## gaseous FeMe2, name: dimethyliron
binary-encounter-Bethe (BEB) theory on G0W0 levels//ωB97X-D3(BJ) results
remark: not checked against measurements
⟨σ_ion v⟩ for Maxwellian electrons at kT_e = 2 eV: 3.5e-16 m³/s
⟨σ_ion v⟩ for Maxwellian electrons at kT_e = 3 eV: 2.6e-15 m³/s
⟨σ_ion v⟩ for Maxwellian electrons at kT_e = 5 eV: 1.6e-14 m³/s
⟨σ_ion v⟩ for Maxwellian electrons at kT_e = 10 eV: 7.7e-14 m³/s

## gaseous Rh(thd)(CO)2, name: dicarbonyl(2,2,6,6-tetramethyl-3,5-heptanedionato)rhodium
binary-encounter-Bethe (BEB) theory on G0W0 levels//ωB97X-D3(BJ) results
remark: not checked against measurements
⟨σ_ion v⟩ for Maxwellian electrons at kT_e = 2 eV: 1.2e-15 m³/s
⟨σ_ion v⟩ for Maxwellian electrons at kT_e = 3 eV: 9.1e-15 m³/s
⟨σ_ion v⟩ for Maxwellian electrons at kT_e = 5 eV: 5.8e-14 m³/s
⟨σ_ion v⟩ for Maxwellian electrons at kT_e = 10 eV: 3e-13 m³/s

## gaseous LaCl2(NHMe), name: dichloro(methylamido)lanthanum
binary-encounter-Bethe (BEB) theory on G0W0 levels//ωB97X-D3(BJ) results
remark: not checked against measurements
⟨σ_ion v⟩ for Maxwellian electrons at kT_e = 2 eV: 6.2e-16 m³/s
⟨σ_ion v⟩ for Maxwellian electrons at kT_e = 3 eV: 4.9e-15 m³/s
⟨σ_ion v⟩ for Maxwellian electrons at kT_e = 5 eV: 3e-14 m³/s
⟨σ_ion v⟩ for Maxwellian electrons at kT_e = 10 eV: 1.4e-13 m³/s

## gaseous OsS3, name: osmium trisulfide
binary-encounter-Bethe (BEB) theory on G0W0 levels//ωB97X-D3(BJ) results
remark: not checked against measurements
⟨σ_ion v⟩ for Maxwellian electrons at kT_e = 2 eV: 6.7e-16 m³/s
⟨σ_ion v⟩ for Maxwellian electrons at kT_e = 3 eV: 5.1e-15 m³/s
⟨σ_ion v⟩ for Maxwellian electrons at kT_e = 5 eV: 3e-14 m³/s
⟨σ_ion v⟩ for Maxwellian electrons at kT_e = 10 eV: 1.4e-13 m³/s

## gaseous AlMeCl2, name: dichloro(methyl)aluminium
binary-encounter-Bethe (BEB) theory on G0W0 levels//ωB97X-D3(BJ) results
remark: not checked against measurements
⟨σ_ion v⟩ for Maxwellian electrons at kT_e = 2 eV: 2e-16 m³/s
⟨σ_ion v⟩ for Maxwellian electrons at kT_e = 3 eV: 2.1e-15 m³/s
⟨σ_ion v⟩ for Maxwellian electrons at kT_e = 5 eV: 1.6e-14 m³/s
⟨σ_ion v⟩ for Maxwellian electrons at kT_e = 10 eV: 8.9e-14 m³/s

## gaseous GeHMe3, name: trimethylgermane
binary-encounter-Bethe (BEB) theory on G0W0 levels//ωB97X-D3(BJ) results
remark: not checked against measurements
⟨σ_ion v⟩ for Maxwellian electrons at kT_e = 2 eV: 2.8e-16 m³/s
⟨σ_ion v⟩ for Maxwellian electrons at kT_e = 3 eV: 2.6e-15 m³/s
⟨σ_ion v⟩ for Maxwellian electrons at kT_e = 5 eV: 1.8e-14 m³/s
⟨σ_ion v⟩ for Maxwellian electrons at kT_e = 10 eV: 9.8e-14 m³/s

## gaseous Ru(C2H4), name: (ethylene)ruthenium
binary-encounter-Bethe (BEB) theory on Hartree-Fock orbitals with an ωB97M-V threshold results
remark: not checked against measurements
⟨σ_ion v⟩ for Maxwellian electrons at kT_e = 2 eV: 1.1e-15 m³/s
⟨σ_ion v⟩ for Maxwellian electrons at kT_e = 3 eV: 5.8e-15 m³/s

## gaseous Y(SH), name: (sulfanyl)yttrium
binary-encounter-Bethe (BEB) theory on G0W0 levels//ωB97X-D3(BJ) results
remark: not checked against measurements
⟨σ_ion v⟩ for Maxwellian electrons at kT_e = 2 eV: 2.9e-15 m³/s
⟨σ_ion v⟩ for Maxwellian electrons at kT_e = 3 eV: 1.2e-14 m³/s
⟨σ_ion v⟩ for Maxwellian electrons at kT_e = 5 eV: 4.3e-14 m³/s
⟨σ_ion v⟩ for Maxwellian electrons at kT_e = 10 eV: 1.3e-13 m³/s

## gaseous Zn(NEt2)2, name: bis(diethylamido)zinc
binary-encounter-Bethe (BEB) theory on G0W0 levels//ωB97X-D3(BJ) results
remark: not checked against measurements
⟨σ_ion v⟩ for Maxwellian electrons at kT_e = 2 eV: 1.2e-15 m³/s
⟨σ_ion v⟩ for Maxwellian electrons at kT_e = 3 eV: 7.6e-15 m³/s
⟨σ_ion v⟩ for Maxwellian electrons at kT_e = 5 eV: 4.4e-14 m³/s
⟨σ_ion v⟩ for Maxwellian electrons at kT_e = 10 eV: 2.2e-13 m³/s

## gaseous MoF5(NHMe), name: pentafluoro(methylamido)molybdenum
binary-encounter-Bethe (BEB) theory on G0W0 levels//ωB97X-D3(BJ) results
remark: not checked against measurements
⟨σ_ion v⟩ for Maxwellian electrons at kT_e = 2 eV: 8.2e-17 m³/s
⟨σ_ion v⟩ for Maxwellian electrons at kT_e = 3 eV: 1.1e-15 m³/s
⟨σ_ion v⟩ for Maxwellian electrons at kT_e = 5 eV: 1e-14 m³/s
⟨σ_ion v⟩ for Maxwellian electrons at kT_e = 10 eV: 7.2e-14 m³/s

## gaseous FeI, name: iron monoiodide
binary-encounter-Bethe (BEB) theory on G0W0 levels//ωB97X-D3(BJ) results
remark: not checked against measurements; a ground state's spin is unsure
⟨σ_ion v⟩ for Maxwellian electrons at kT_e = 2 eV: 8.4e-16 m³/s
⟨σ_ion v⟩ for Maxwellian electrons at kT_e = 3 eV: 5.1e-15 m³/s
⟨σ_ion v⟩ for Maxwellian electrons at kT_e = 5 eV: 2.4e-14 m³/s
⟨σ_ion v⟩ for Maxwellian electrons at kT_e = 10 eV: 9.5e-14 m³/s

## gaseous MoCp2Br, name: bromobis(cyclopentadienyl)molybdenum
binary-encounter-Bethe (BEB) theory on G0W0 levels//ωB97X-D3(BJ) results
remark: not checked against measurements
⟨σ_ion v⟩ for Maxwellian electrons at kT_e = 2 eV: 2.9e-15 m³/s
⟨σ_ion v⟩ for Maxwellian electrons at kT_e = 3 eV: 1.5e-14 m³/s
⟨σ_ion v⟩ for Maxwellian electrons at kT_e = 5 eV: 7.2e-14 m³/s
⟨σ_ion v⟩ for Maxwellian electrons at kT_e = 10 eV: 3e-13 m³/s

## gaseous GaCl2(OSiH3), name: dichloro(siloxo)gallium
binary-encounter-Bethe (BEB) theory on G0W0 levels//ωB97X-D3(BJ) results
remark: not checked against measurements
⟨σ_ion v⟩ for Maxwellian electrons at kT_e = 2 eV: 2e-16 m³/s
⟨σ_ion v⟩ for Maxwellian electrons at kT_e = 3 eV: 2.2e-15 m³/s
⟨σ_ion v⟩ for Maxwellian electrons at kT_e = 5 eV: 1.7e-14 m³/s
⟨σ_ion v⟩ for Maxwellian electrons at kT_e = 10 eV: 9.7e-14 m³/s